Calculated properties

Crystal	Space group	Case	Theory	Result	measured
MgZnO<sub>2</sub>	C2/m, monoclinic	biaxially strained by +3% in the (001) plane	PBEsol	lattice constant a 10.25 Å; lattice constant b 3.092 Å; lattice constant c 5.093 Å; density 5.109 g/cm³; mean distance to the nearest neighbour 2.068 Å; shortest distance from Mg to its first shell of neighbours 2.062 Å	-
Li<sub>18</sub>Si<sub>3</sub>Ge<sub>5</sub>	P3m1, trigonal	-	PBE	lattice constant a 4.446 Å; lattice constant c 23.61 Å; density 2.351 g/cm³; mean distance to the nearest neighbour 2.572 Å	-
hexagonal Mg<sub>2</sub>Ni	-	-	PBE	lattice constant a 5.198 Å; lattice constant c 13.20 Å; density 3.462 g/cm³; mean distance to the nearest neighbour 2.645 Å; shortest distance from Ni to another atom 2.599 Å	a = 5.19, c = 13.22 Å (hexagonal), density 3.46 g/cm³ (Mg2Ni type)
Pb<sub>2</sub>HfTiS<sub>6</sub>	Pmm2, orthorhombic	pressurized to 4 GPa	PBE	lattice constant a 4.802 Å; lattice constant b 9.513 Å; lattice constant c 5.043 Å; density 6.004 g/cm³; mean distance to the nearest neighbour 2.436 Å; shortest distance from Ti to its first shell of neighbours 2.153 Å	-
Zn<sub>4</sub>S<sub>3</sub>O	Cm, monoclinic	-	PBEsol	lattice constant a 13.46 Å; lattice constant b 3.666 Å; lattice constant c 6.291 Å; density 4.515 g/cm³; mean distance to the nearest neighbour 2.150 Å; β of the conventional cell 117.7 °	-
Y3Si6N11	P4bm	-1% uniaxial strain along [001]	PBE	lattice constant a 9.974 Å; lattice constant c 4.839 Å; density 4.066 g/cm³; mean distance to the nearest neighbour 1.819 Å; shortest distance from N to its first shell of neighbours 1.684 Å; longest distance from N to its first shell of neighbours 1.759 Å	-
KVOF<sub>3</sub>	C2/m, monoclinic	-	PBE+U	lattice constant a 13.93 Å; lattice constant b 7.713 Å; lattice constant c 7.361 Å; β of the conventional cell 104.9 °	-
HfZr2NbO8	R-3m	-	PBEsol	lattice constant a 3.555 Å; lattice constant c 34.80 Å; density 7.609 g/cm³; mean distance to the nearest neighbour 2.162 Å; shortest distance from Hf to its first shell of neighbours 2.174 Å; longest distance from Hf to its first shell of neighbours 2.175 Å	-
HfZr<sub>2</sub>CN<sub>2</sub>	I4mm, tetragonal	biaxially strained by +2.4% in the (001) plane	PBE	lattice constant a 3.337 Å; lattice constant c 13.77 Å; density 8.688 g/cm³; mean distance to the nearest neighbour 2.280 Å; shortest distance from Zr to its first shell of neighbours 2.288 Å; longest distance from Zr to its first shell of neighbours 2.361 Å	-
Al<sub>3</sub>GaP<sub>4</sub>	P-43m, cubic	biaxially strained by -1.6% in the (111) plane	PBE	lattice constant a 5.462 Å; density 2.800 g/cm³; mean distance to the nearest neighbour 2.359 Å; shortest distance from P to its first shell of neighbours 2.358 Å; longest distance from P to its first shell of neighbours 2.387 Å; strain normal to the (111) plane 0.819 %	-
Nb<sub>4</sub>AsP<sub>3</sub>	C2, monoclinic	uniaxial [010] strain of +1%	PBEsol	lattice constant a 4.725 Å; lattice constant b 11.47 Å; lattice constant c 4.725 Å; density 6.995 g/cm³; mean distance to the nearest neighbour 2.529 Å; shortest distance from Nb to its first shell of neighbours 2.514 Å	-
HfZr<sub>2</sub>TiO<sub>8</sub>	P-42m, tetragonal	-	PBE	lattice constant a 5.101 Å; lattice constant c 5.089 Å; density 6.732 g/cm³; mean distance to the nearest neighbour 2.005 Å; shortest distance from Ti to its first shell of neighbours 1.870 Å; longest distance from Ti to its first shell of neighbours 1.870 Å	-
BeZn<sub>3</sub>Te<sub>4</sub>	P3m1, trigonal	-	PBEsol	lattice constant a 4.199 Å; lattice constant c 13.87 Å; density 5.608 g/cm³; mean distance to the nearest neighbour 2.554 Å	-
PdCrO<sub>2</sub>	C2/m, monoclinic	biaxially strained by +2% in the (001) plane	PBEsol	lattice constant a 4.955 Å; lattice constant b 2.987 Å; lattice constant c 6.205 Å; density 7.121 g/cm³; mean distance to the nearest neighbour 1.970 Å; shortest distance from O to its first shell of neighbours 1.962 Å	-
NaLiNb2O6	R3	+1.2% biaxial strain in the (0001) plane	PBEsol	lattice constant a 5.400 Å; lattice constant c 13.71 Å; density 4.488 g/cm³; mean distance to the nearest neighbour 1.963 Å; shortest distance from Nb to its first shell of neighbours 1.888 Å; longest distance from Nb to its first shell of neighbours 2.113 Å	-
Fe2Nb2O7	Ima2	-	PBE+U	lattice constant a 7.259 Å; lattice constant b 11.06 Å; lattice constant c 7.614 Å	-